Nb4C3P in R-3m, #166 | DFT (PBEsol) (remark: without LO-TO splitting) | highest zone-center phonon frequency 647 cm-1
NbMoTe4 in Amm2, #38 | revTPSS | calculated band gap 0.00 eV
Sc4ZrAg in P4/mmm, #123 | DFT (PBEsol) | density of states within about 0.2 eV of the Fermi level 1.470 states/eV per atom | shear modulus (Hill average) 32.19 GPa | Young's modulus (Hill average) 83.39 GPa | elastic constant C11 111.6 GPa | elastic constant C12 28.76 GPa | elastic constant C13 58.91 GPa
VPt5 in P4/mmm, #123 | MS1 | density of states within about 0.2 eV of the Fermi level 1.079 states/eV per atom
Sn4SiC3 in P-6m2 | vdW-DF3-opt1 (remark: doubtful) | density of states within about 0.2 eV of the Fermi level 0.350 states/eV per atom
KAlSe2 in I-42d, #122 | r2SCAN meta-GGA | calculated smallest direct gap 3.382 eV
RuMn in P4/mmm, #123 | HSE06 hybrid DFT (remark: doubtful: it relaxed to a cell whose proportions differ from the given one's by over 8%) | net magnetic moment 0.69 μB/atom
ScNi4Li in F-43m, #216 | HSE06 hybrid DFT | calculated band gap 0.00 eV